First-principles data

CsF, sheet by DFT (PBEsol) => average two-dimensional elastic modulus E_2D 25.76 N/m
Bi2Se2Te, sheet by DFT (PBE) => average two-dimensional elastic modulus E_2D 53.99 N/m
Al2SeS, sheet by MACE-MPA-0 (machine-learned potential) => average two-dimensional elastic modulus E_2D 71.02 N/m
Sb, sheet by r2SCAN meta-GGA => average two-dimensional elastic modulus E_2D 35.84 N/m
InS, sheet by DFT (PBEsol) => average two-dimensional elastic modulus E_2D 54.76 N/m
WTe2, sheet by DFT (PBEsol) => average two-dimensional elastic modulus E_2D 97.81 N/m
SnSe2, sheet by DFT (PBE) => average two-dimensional elastic modulus E_2D 56.32 N/m
Ti3SnS8, sheet by DFT (PBE) => average two-dimensional elastic modulus E_2D 61.09 N/m
CaZnBr4, sheet by DFT (PBEsol) => average two-dimensional elastic modulus E_2D 26.82 N/m
Si, sheet by GFN1-xTB (tight binding) => average two-dimensional elastic modulus E_2D 56.86 N/m
GaTe, sheet by PBE+D3 => average two-dimensional elastic modulus E_2D 56.24 N/m
GeSb2SeTe3, sheet by rev-vdW-DF2 => average two-dimensional elastic modulus E_2D 75.14 N/m
InTe, sheet by PET-MAD-S 1.6 (machine-learned potential) => average two-dimensional elastic modulus E_2D 41.45 N/m
SnPtSe4, sheet by DFT (PBEsol) => average two-dimensional elastic modulus E_2D 67.06 N/m
Au2SO4, sheet by r2SCAN+SOC => average two-dimensional elastic modulus E_2D 30.28 N/m
MoTe2, sheet by SevenNet-l3i5 (machine-learned potential) => average two-dimensional elastic modulus E_2D 42.21 N/m